## ordered IrAsTe0.75Se0.25 (space group R3)
HSE06 hybrid DFT results
remark: doubtful: it includes the strain energy of another functional's geometry
excess enthalpy over a mechanical mixture of P213 IrAsTe and P213 IrAsSe: 20.69 meV per atom